According to r2SCAN+rVV10, trigonal Bi2CF2 (P-3m1) has a K0 of 88 GPa. According to hybrid DFT (HSE06), CuAlSe2 (Cm) (on the lattice of CuAlS2) has a calculated direct band gap of 0.837 eV. In the lab, unstrained CuAlSe2 (chalcopyrite, I-42d) shows a band gap of 2.67 eV. According to optB88-vdW, tetragonal Sc2LiGa2 (P4/mbm) has a density of electronic states g(E) within roughly 0.2 eV on either side of the Fermi level of 0.801 states/eV per atom. According to EV93, tetragonal B4P3As (I-42m) (-1% [001] uniaxial strain) has an average ε∞ of 9.252 and a long-wavelength index of refraction (isotropic average) of 3.042. At the DFT (PBEsol) level, In4AlAs4Sb (Imm2) shows a calculated bandgap energy of 0.0 eV. At the DFT (r2SCAN) level, tetragonal Cs2ScI5 (P4/mmm) (+1.5% axial strain along [001] at fixed cross-section) shows an elastic strain energy of 0.976 meV per atom and a uniaxial stress σ (positive in tension) of 0.443 GPa. At the DFT (PBEsol) level, rhombohedral RhNi3Cu3Al (R3m) shows an enthalpy of formation of -0.1 eV per atom. According to PET-OMAD-S+D3(BJ) (machine-learned potential), In2Ga2BAs5 (C2) has a longitudinal sound speed in the polycrystalline material of 4.558 km s⁻¹, a polycrystalline shear wave velocity of 2.452 km s⁻¹ and a Debye temperature ΘD from the average sound velocity of 290.7 K. At the DFT (PBEsol) level, tetragonal MgZn2O3 (I-4m2) (under biaxial strain of +1% in the (110) plane) shows an average volume per atom of 12 Å3/atom. According to PBEsol+DMFT, MnCu2 (Immm) has a maximum PM-phase persistent d-shell moment of 3.475 μB and a max. d-shell μ_inst of 3.624 μB. At the DFT (LDA) level, monoclinic Tl2Ga2S3Te (Pm) (remark: doubtful: it relaxed to a cell whose proportions differ from the given one's by over 8%) shows an average volume per atom of 24 Å3/atom. At the DFT (PBEsol) level, tetragonal Au5Cu3 (I4mm) (under 4 GPa) shows an average volume per atom of 15 Å3/atom. According to DFT (PBEsol), hexagonal Sc3Ir2Ag3 (P-62m) has a K0 of 120 GPa. At the hybrid DFT (HSE06) level, MnGe2 (I4/mcm) shows a total magnetic moment per atom of 0.8 μ_B/atom. According to PBE0-1/3, InAlPSb (P2221) has a calculated direct band gap of 1.997 eV. According to rev-vdW-DF2, monoclinic Ge2S2SeTe (Pm) (under biaxial strain of +1.5% in the (100) plane) has a calculated bandgap energy of 0.0 eV. According to r2SCAN+SOC, orthorhombic Ba3Mg6Pt3Ag2Au (Fmm2) (under biaxial strain of -3% in the (010) plane) has a calculated bandgap energy of 0.0 eV. According to MACE-MPA-0 (machine-learned potential), rhombohedral ScRh2Ga4 (R-3m) (remark: without LO-TO splitting) has a highest optical phonon frequency at Γ of 248 cm⁻¹. At the r2SCAN+rVV10 level, tetragonal TaCo5Zn4 (P4/mmm) shows a density of electronic states g(E) within roughly 0.2 eV on either side of the Fermi level of 0.801 states/eV per atom, a spin polarisation near the Fermi level of -36.91 % and a maximum atom-resolved spin moment of 1.691 μB. At the hybrid DFT (HSE06) level, SbNiH6 (R-3) (at 3 GPa) shows a density of electronic states g(E) within roughly 0.2 eV on either side of the Fermi level of 0.142 states/eV per atom. At the HISS level, trigonal Li14Mn2O9 (P-3) (under biaxial strain of +2% in the (0001) plane) shows a calculated bandgap energy of 4.8 eV. At the hybrid DFT (HSE06) level, cubic TaRh (Pm-3m) (lattice fixed to that of ScRh) shows a density of electronic states g(E) within roughly 0.2 eV on either side of the Fermi level of 1.048 states/eV per atom and a mean carrier speed at the Fermi energy of 5.473 10⁵ m/s. At the HSE12 level, tetragonal AgIn5 (I4/mcm) (under 1 GPa) shows an average volume per atom of 25 Å3/atom. At the DFT (r2SCAN) level, orthorhombic SrMgSi (Pnma) (-2% [100] uniaxial strain) shows an average volume per atom of 25 Å3/atom.